DFT results

- tetragonal Cs2 K2 Mg4 P3 Sb1 in I4mm, no. 107: r2SCAN volume 30 Å³ per atom
- rhombohedral O6 Sc2 Sn1 Sr1 in R3, no. 146: r2SCAN static permittivity 15
- tetragonal Ni2 Pd1 W1 in I-4m2, no. 119: HSE06 volume 13 Å³ per atom
- cubic F6 Mg1 Tl2 Zn1 in Fm-3m, no. 225: r2SCAN static permittivity 16
- orthorhombic Ag1 Cu4 Pt4 Ti1 in Pmmm, no. 47, -3% biaxial strain in the (100) plane: EAM (force field) (remark: doubtful: it relaxed to a cell whose proportions differ from the given one's by over 8%) volume 13 Å³ per atom
- CuNi2Co3 in P4/mmm: LDA density of states within about 0.2 eV of the Fermi level 1.183 states/eV per atom, spin polarisation near the Fermi level -71.70 %, largest spin moment on one atom 1.612 μB
- monoclinic Ag2 Ge1 S3 Se1 Zn1 in Cm, no. 8: optB88-vdW computed band gap 0.3 eV
- triclinic Cl1 I1 S1 in P1, no. 1, on the lattice of SeICl: rVV10 lowest optical phonon at the zone centre (negative if imaginary) 29.18 cm⁻¹
- monoclinic As2 Bi2 Cd1 Ge2 Mg1 in C2, no. 5: TM (remark: doubtful: it includes the strain energy of another functional's geometry) energy of formation 0.1 eV per atom
- orthorhombic Mo1 Pt2 in Immm, no. 71, -2% uniaxial strain along [010]: r2SCAN (remark: without LO-TO splitting) top optical phonon 185 cm⁻¹
- rhombohedral Al2 Bi1 Se1 in R-3m, no. 166: HSE06 density of states within about 0.2 eV of the Fermi level 0.288 states/eV per atom, shear modulus (Hill average) 25.23 GPa, Young's modulus (Hill average) 66.78 GPa, elastic constant C11 97.75 GPa, elastic constant C12 48.35 GPa, elastic constant C13 46.34 GPa
- orthorhombic Cl2 H5 N1 in Imm2, no. 44, at 4 GPa: rVV10 (remark: without LO-TO splitting) top optical phonon 3175 cm⁻¹